DFT results

At the PBEsol on HSE06 geometries level, the V(In)-Hf(In) complex in monoclinic IGZO (P2/m) (Ga and Zn ordered in rows, charge -1, spin 1/2, on the In site with 6 O at a mean 2.19 Å and the In site with 6 O at a mean 2.19 Å, about C1 symmetry, nucleus: In with 6 O at 2.13 to 2.21 Å, 5.06 Å from the atom with the most spin) (remark: the sign means little, as η is near 1) shows a NQCC of ¹¹⁵In of 146 MHz.

At the r2SCAN on HSE06 geometries level, V(In) in cubic indium(III) oxide (charge -2, spin 1/2, on the In site with 6 O at a mean 2.19 Å, about C1 symmetry, nucleus: In with 6 O at 2.09 to 2.28 Å, 4.91 Å from the atom with the most spin) (remark: this charge is never the stable one) shows a NQCC of ¹¹⁵In of -129 MHz and an atomic spin population (Voronoi partitioning) of -0.001 electrons.